Computed values

With DFT-HSE06, we obtain for Cs2ThCl6 [P-3m1] a calculated minimum direct band gap of 6.34 eV, a calculated band gap including spin-orbit coupling of 6.29 eV and a calculated smallest direct gap including spin–orbit coupling (SOC) of 6.29 eV.
Calculations on C7H5N4Tl [C2/c] with DFT-HSE06 yield a calculated minimum direct band gap of 4.30 eV, a calculated band gap including spin-orbit coupling of 4.08 eV and a calculated smallest direct gap including spin–orbit coupling (SOC) of 4.08 eV.
With DFT-HSE06, we obtain for BaZn2(BO3)2 [P212121] a calculated minimum direct band gap of 5.31 eV and a calculated band gap including spin-orbit coupling of 5.20 eV.
Calculations on FeTeS [Pmn21] with DFT-r2SCAN yield a calculated minimum direct band gap of 1.02 eV and a calculated band gap including spin-orbit coupling of 0.70 eV.
Calculations on K3Ca2VF9 [P-3m1] with DFT-HSE06 yield a calculated minimum direct band gap of 2.98 eV.
With DFT-HSE06, we obtain for C10H14Br2Ru [P-1] a calculated minimum direct band gap of 3.50 eV and a calculated band gap including spin-orbit coupling of 3.40 eV.
Calculations on MgCr2F12 [P-1] with DFT-HSE06 yield a calculated minimum direct band gap of 2.83 eV.
Calculations on LiCa2AtO6 [R-3] with DFT-r2SCAN yield a calculated minimum direct band gap of 2.27 eV, a calculated band gap including spin-orbit coupling of 2.09 eV and a calculated smallest direct gap including spin–orbit coupling (SOC) of 2.31 eV.
With DFT-r2SCAN, we obtain for K4Ru(NO2)6 [R-3] a calculated minimum direct band gap of 2.77 eV.
Calculations on Li4PbCoO6 [C2] with DFT-HSE06 yield a calculated minimum direct band gap of 3.05 eV and a calculated band gap including spin-orbit coupling of 2.90 eV.
With r2SCAN+rVV10, we obtain for NaMg2InSe4 [I-42m] a calculated minimum direct band gap of 2.57 eV.
Calculations on Ag2MnTeO6 [R3] with DFT-HSE06 yield a calculated minimum direct band gap of 2.59 eV and a calculated band gap including spin-orbit coupling of 2.44 eV.
Calculations on MgBi [P212121] with DFT-HSE06 yield a calculated minimum direct band gap of 0.32 eV and a calculated band gap including spin-orbit coupling of 0.00 eV.
With DFT-HSE06, we obtain for K2Ca2AsP [P4mm] a calculated minimum direct band gap of 2.44 eV and a calculated band gap including spin-orbit coupling of 2.29 eV.
With DFT-HSE06, we obtain for Na2TlPbCl6 [R3] a calculated minimum direct band gap of 0.92 eV and a calculated band gap including spin-orbit coupling of 0.77 eV.
Calculations on C12H8Cl2N2O5 [P-1] with DFT-HSE06 yield a calculated minimum direct band gap of 2.46 eV and a calculated band gap including spin-orbit coupling of 2.44 eV.